Computed values

crystal & space group & functional & enthalpy of formation [eV/atom] \\
\hline
CuMgF4 & P21/c, #14 & GGA-PBEsol & -2.49 \\